Calculated properties

| Formula | Symmetry | Case | Method | Remark | Result |
|---|---|---|---|---|---|
| GaAlO₃ (gallium aluminum oxide) | No. 161 | biaxially strained by +0.5% in the (0001) plane | PW91 | - | electron effective mass 0.34 m_e |
| NiCuZn₄ intermetallic | No. 191 | - | PBE | - | lattice constant a 4.189 Å; lattice constant c 5.232 Å; density 8.014 g/cm³; mean distance to the nearest neighbour 2.484 Å |
| Pb2HfZrO6 | P4/mmm | - | MACE-MPA-0 (machine-learned potential) | without LO-TO splitting | highest zone-center phonon 768 cm-1 |
| TiSn₃S₈ (titanium tin sulfide) | No. 166 | - | PBEsol | doubtful: it includes the strain energy of another functional's geometry | formation energy -0.59 eV/atom |
| LaSbN₂I₂ | No. 25 | at 4 GPa | PBE+D3(BJ) | - | volume 24.2 Å³/atom |
| TaNbN2 | P-6 | +3% uniaxial strain along [0001] | LDA | - | density of states within about 0.4 eV of the Fermi level 0.140 states/eV per atom |
| Ba₃C (barium carbide) | No. 193 | biaxially strained by +1% in the (0001) plane | PBE+D3(BJ) | - | density of states within about 0.2 eV of the Fermi level 0.940 states/eV per atom |
| MgCd intermetallic | No. 156 | biaxially strained by +1.5% in the (0001) plane | PBE | - | strain normal to the (0001) plane -1.092 % |
| GeScSbTe4 | - | sheet | PBE | - | hole mass (harmonic mean over directions) 0.285 m_e |
| Ti3VSi8 | Amm2 | -1.6% biaxial strain in the (001) plane | r²SCAN | - | lattice constant a 6.999 Å; lattice constant b 3.441 Å; lattice constant c 13.51 Å; density 4.281 g/cm³; mean distance to the nearest neighbour 2.445 Å; shortest distance from Ti to its first shell of neighbours 2.520 Å |
| Mg₄GeSiO₈ | No. 156 | uniaxially strained by -0.8% along [0001] | rev-vdW-DF2 | - | electron effective mass 0.41 m_e |
| TiLu₄O₄Se₄ | No. 12 | - | MACE-MPA-0 (machine-learned potential) | - | bulk modulus 80 GPa |
| AgAu2N | P4/mmm | +0.5% biaxial strain in the (001) plane | PBEsol | doubtful | lattice constant a 4.207 Å; shortest distance from N to its first shell of neighbours 2.104 Å |
| Nb₄WSi (niobium tungsten silicide) | No. 124 | - | PBE | - | density 9.181 g/cm³; mean distance to the nearest neighbour 2.641 Å; lattice constant a 6.372 Å; lattice constant c 5.199 Å; mean distance from the W site to its 10 nearest neighbours 2.762 Å |
| Cd2AsI | - | sheet | PBE | doubtful | ionization potential 4.38 eV |
| NbSSe | - | 2D sheet, +3% in-plane uniaxial strain perpendicular to the shortest lattice vector | r²SCAN | - | density of states within about 0.2 eV of the Fermi level 0.901 states/eV per atom |